Simulation summary

compound  symmetry  method  remark  result
KLiSO4 (lithium potassium sulfate)  F-43m  rMGGAC  doubtful  hole mass (harmonic mean over directions) 2.705 m_e
P2Se5 (phosphorus pentaselenide)  Fdd2  DFT-PBEsol  -  hole mass (harmonic mean over directions) 0.967 m_e
ordered Hg0.5Zn0.5Se0.5S0.5  Cc  DFT-r2SCAN  -  hole mass (harmonic mean over directions) 0.183 m_e; highest zone-centre vibration of the computed cell 304.4 cm⁻¹; energy of mixing from HgZnS2 and HgZnSe2 in the I-42d structure 3.495 meV/atom
BaSb2O6  C2/m  r2SCAN+D3(BJ)  doubtful  hole mass (harmonic mean over directions) 2.631 m_e